[DFT (r2SCAN)] Cu2In3Bi2 (C2/m): mean distance between the bismuth site and the 10 closest atoms = 3.296 Å